Computed values

We ran r²SCAN on r²SCAN+rVV10 geometries on a freestanding HfO2 membrane with (112) faces and 8 cation layers, derived from the tetragonal P42/nmc polymorph (indexed on a 3.6 × 3.6 × 5.2 Å cell, with 1 × (3 O replaced by 2 N) on each face per 36 Å² cell) (remark: not checked against measurements; it may have no barrier to the lower form; only metastable) and found that its surface energy per unit area (mean of both faces, relative to the crystal and free NH3 and H2O at 0 K) is 3.69 J m-2 and its abs(E_vac(top face) − E_vac(bottom face)) is 0.01 eV.
We ran one-shot HSE06 on r²SCAN+rVV10 orbitals and geometries on a free-standing (100) film of 8 cation layers cut from tetragonal (P42/nmc) Hf0.5Zr0.5O2 (indexed on a 3.6 × 3.6 × 5.2 Å cell, Hf and Zr in alternate planes, 1×2 cell, bare) (remark: not checked against measurements; it may have no barrier to the lower form; only metastable) and found that its surface energy per unit area (mean of both faces) is 1.49 J m-2 and its energy difference E − E_m (m: bulk monoclinic P21/c phase) is 555.3 meV per cation.